Computed values

With ωB97M-V/SMD//B3LYP-D4, we obtain for OH⁻-mediated Ge–Si bond breaking with N(CH3)4⁺ participation in the SiGe model compound GeH2(SiH3)-SiH3 in water (3 additional explicit water molecules, 1 M preassociated etchant, direct pathway without adduct formation) (remark: this method missed its lab check; ωB97M-V's barriers for Ge and SiGe are far above those from measured etch rates) a ΔE‡_elec(gas) contribution to ΔG‡ (25 °C) of 34.6 kJ mol⁻¹, a continuum solvation contribution to the Gibbs energy of activation at 25 °C of 34.0 kJ mol⁻¹, a zero-point energy contribution to the Gibbs free energy of activation at 25 °C of -5.7 kJ mol⁻¹, a thermal enthalpy contribution to the Gibbs free energy of activation at 25 °C of 0.6 kJ mol⁻¹ and an entropic barrier −TΔS‡ at 25 °C of 51.6 kJ mol⁻¹.